DFT results

| compound | symmetry | case | functional | remark | result |
|---|---|---|---|---|---|
| LaFeSi | P4/nmm | -1.5% biaxial strain in the (100) plane | PBEsol+DMFT | - | largest lasting moment of a d shell in the paramagnet 0.283 μB; largest instantaneous moment of a d shell 1.719 μB; mass enhancement of the quasiparticles 1.240 |
| Sn2PbS3 | I4/mmm, #139 | - | HSE06 | doubtful: it includes the strain energy of another functional's geometry | formation energy -0.41 eV per atom |
| FeTe3 | P21/m, #11 | - | rev-vdW-DF2 | - | density of states within about 0.2 eV of the Fermi level 0.721 states/eV per atom |
| In3GaSe4 | R3m, #160 | - | PET-MAD-S 1.6+D3(BJ) (machine-learned potential) | - | volume 28.0 Å³ per atom |